DFT results

Cd3SSeTe (Cc), Bi on the Te site (BiTe), 1 of 6 replaced / r2SCAN / substitution energy E_sub: 2.20 eV
Ti-Fe-In compound TiFe2In (P4/mmm), (110) slab, film thickness 4.2 Å / PBEsol (remark: doubtful) / surface energy γ: 1.48 J/m^2
In3B2P2As3 (Cm), Si on the As site (SiAs) (next to 1 B), 1 of 9 replaced / BEEF-vdW (remark: doubtful: it includes the strain energy of another functional's geometry) / substitution energy E_sub: 0.69 eV
As2Te3 (arsenic(III) telluride) (P-1), Bi on the As site (BiAs), 1 of 18 replaced / HSE06+D3(BJ) / substitution energy E_sub: -0.37 eV